DFT results

Compound, Case, Functional, Remark, "Adsorption energy, negative when adsorption is favourable [eV]"
C2H6 on hydroxylated α-quartz SiO2(0001) with 9.7 geminal (Q2) silanols per nm², "coverage 0.70 per nm², intact", HSE06-D3//r²SCAN+rVV10, the same calculation in r2SCAN+rVV10 missed its lab check, -0.20